[DFT (r2SCAN)] SrRhGa3 (I4mm), (1 0 0)-oriented surface, 6.5 Å thin film: density of states within about 0.2 eV of the Fermi energy = 0.637 states/eV per atom
[TM] K2CaSn2S4 (C2/m), (1 0 0)-oriented surface, 6.5 Å thin film: ionization energy = 4.14 eV
[DFT-PBEsol] CuH3NCl (I2_13), substitutional S impurity at the Cl site, sublattice concentration 1/8: M_tot per cell = 0.941 Bohr magnetons, maximum spin magnetic moment on a single atom = 0.173 Bohr magnetons
[hybrid DFT (HSE06)] Ba3YFe2O9 (P-3m1), neutral missing Ba atom (site 2 of 2), 30-atom supercell, referenced to the pure elements (remark: doubtful: it includes the strain energy of another functional's geometry): E_form = 9.16 eV
[hybrid DFT (HSE06)] Ta4CoSi (P4/mcc), neutral He interstitial, supercell of 24 atoms: density of states within about 0.4 eV of the Fermi energy = 0.466 states/eV per atom
[DFT-PBEsol] Y3C (Immm): volume per atom = 24.6 Å3/atom
[DFT-PBEsol] Ta4FeP (P4/mcc), W substituting for Ta, 1 in 16: density of states within about 0.4 eV of the Fermi energy = 0.828 states/eV per atom
[RS-DDH] paratellurite (tellurium(IV) oxide), substitutional W impurity at the Te site, sublattice concentration 1/8: calculated energy gap between occupied and unoccupied states = 1.683 eV, M_tot per cell = 2 Bohr magnetons, maximum spin magnetic moment on a single atom = 1.511 Bohr magnetons
[PBEsol+U] magnesium orthovanadate (Mg3V2O8) (Cmce), substitutional Au impurity at the vanadium site, sublattice concentration 1/4 (remark: doubtful: the moment doesn't fit the electron count, so bands are partly filled on this k-mesh): calculated max. energy gap near E_F = 1.879 eV, calculated energy gap between occupied and unoccupied states = 0.000 eV; vs experimental value: undoped Mg3V2O8 (Cmce): optical gap = 3.85 eV (fundamental absorption boundary, optical absorption)
[r²SCAN+rVV10] AlIn3PAsSb2 (Amm2) (remark: doubtful: it includes the strain energy of another functional's geometry): formation energy per atom = -0.25 eV/atom
[PET-OMat-S (machine-learned potential)] CrCo5Ga4 (P4/mmm), (1 0 1)-oriented surface, 8.3 Å thin film: E_surf = 2.23 J/m²
[r²SCAN+rVV10] RuAsTe (P-1): calculated max. energy gap near E_F = 1.100 eV, calculated energy gap between occupied and unoccupied states = 1.100 eV